Computed values

DFT (PBEsol) gives a neutral C vacancy (site 1 of 2) in Hf4C3Ge [P63/mmc] (48-atom cell) a near-Fermi-level density of states (DOS, window half-width ≈ 0.4 eV) of 0.265 states/eV per atom.

HISS+SOC predicts that a neutral Pb vacancy (site 3 of 3) in Pb6SnS7 [Immm] (28-atom cell) has a calculated largest Eg near the Fermi energy of 0.872 eV and a calculated electronic gap between occupied and empty levels of 0.872 eV.

r2SCAN+rVV10 gives V2PdAgS4 [P-3m1] a near-Fermi-level density of states (DOS, window half-width ≈ 0.2 eV) of 0.399 states/eV per atom.

HSE06 hybrid DFT gives the point defect V_{O} (q = 0) in Zr6NO2 [Pnnm] (cell size N_atoms = 36) a near-Fermi-level density of states (DOS, window half-width ≈ 0.4 eV) of 0.393 states/eV per atom.

DFT (PBEsol) predicts that Mg substituting for Hf in Hf2S [P63/mmc] (1 in 16) has a near-Fermi-level density of states (DOS, window half-width ≈ 0.4 eV) of 0.396 states/eV per atom.

DD-r2SCANH gives MoO2 [R3m] a calculated largest Eg near the Fermi energy of 1.136 eV and a calculated electronic gap between occupied and empty levels of 1.136 eV.

SevenNet-l3i5 (machine-learned potential) predicts that the point defect V_{Sc} (q = 0) (8-fold site) in Sc5Si3 [P63/mcm] (supercell of 32 atoms, under silicon-rich conditions) has an E_form of 1.4 eV.

mBEEF predicts that Ba2MgSbO6 [Fm-3m] has a near-Fermi-level density of states (DOS, window half-width ≈ 0.4 eV) of 0.672 states/eV per atom.

DFT (PBEsol) gives the point defect Cu_{Mg} (q = 0) (13-fold site) in Mg4IrCu [P4/mmm] (cell size N_atoms = 24) a near-Fermi-level density of states (DOS, window half-width ≈ 0.4 eV) of 0.327 states/eV per atom.

PET-OMat-S (machine-learned potential) predicts that the point defect Zn_{Au} (site 1 of 3) in AuSnSb [R3] (on 1 of 12 sublattice sites) has a substitution energy of 0.3 eV.

HSE06 hybrid DFT predicts that the NaAlSe2 (110) surface [I-42d] (11.7 Å thick film) has an average nearest-neighbor distance ⟨dNN⟩ of 2.474 Å, a height difference between the highest and lowest nuclei in the film of 10.34 Å and a smallest interatomic separation of 2.241 Å.

r2SCAN+rVV10 predicts that LiYbS2 [R-3m] has a near-Fermi-level density of states (DOS, window half-width ≈ 0.4 eV) of 2.650 states/eV per atom.

PET-OMAD-S (machine-learned potential) predicts that BaMgGe [Pnma] has a bulk modulus K of 35 GPa.

PET-OMAD-S (machine-learned potential) predicts that Na substituting for Ti in ZrTiTe4 [P2/m] (1 in 4) (remark: doubtful: it includes the strain energy of another functional's geometry) has a substitution energy of 2.0 eV.

PET-OMat-S (machine-learned potential) gives the Zr3FeCu (100) surface [C2/m] (7.8 Å thick film) (remark: doubtful) a surface energy γ of 1.4 J m⁻².

HSE03 gives the Fe4PdNi5 (110) surface [Pmmm] (6.1 Å thick film) a calculated electronic band gap of 0.0 eV.

DFT (PBEsol) gives ordered Ta0.5Nb0.5V5 [C2/m] a mean nearest-neighbour (NN) distance of niobium for a coordination number of 14 of 2.825 Å and a mean nearest-neighbour (NN) distance of tantalum for a coordination number of 14 of 2.822 Å.

r2SCAN meta-GGA gives the Ba2Au2Sn (100) surface [Immm] (7.1 Å thick film) an average nearest-neighbor distance ⟨dNN⟩ of 3.010 Å, a height difference between the highest and lowest nuclei in the film of 4.928 Å and a smallest interatomic separation of 2.743 Å.

HSE06 hybrid DFT gives the (010) surface of BaSbAs [P21/m] (10.7 Å film) (remark: doubtful: it includes the strain energy of another functional's geometry) a surface energy γ of 0.5 J m⁻².

HSE06 hybrid DFT gives the point defect Sb_{Hg} in wurtzite-stannite Cu2HgSiS4 (on 1 of 4 sublattice sites) (remark: doubtful) a calculated largest Eg near the Fermi energy of 0.782 eV.

r2SCAN+rVV10 gives the Co3Ga (100) surface [I4/mmm] (7.2 Å thick film) a near-Fermi-level density of states (DOS, window half-width ≈ 0.2 eV) of 0.511 states/eV per atom, a spin polarization near EF of -34.34 % and a largest atomic spin magnetic moment of 1.946 Bohr magnetons.

r2SCAN meta-GGA predicts that the HfCoAl2 (001) surface [Cmcm] (6.6 Å thick film) has an average nearest-neighbor distance ⟨dNN⟩ of 2.453 Å, a height difference between the highest and lowest nuclei in the film of 5.782 Å and a smallest interatomic separation of 2.374 Å.

r2SCAN meta-GGA gives the point defect Lu_{Ag} in L12 Pt3Ag [Pm-3m] (on 1 of 8 sublattice sites) (remark: doubtful) a substitution energy of -4.3 eV.

r2SCAN meta-GGA gives a slab model of the (110) surface of FrTlCl3 (approximately 8 Å thick, with Br on the outermost Cl sites) a conduction band minimum below the vacuum level of 4.6 eV.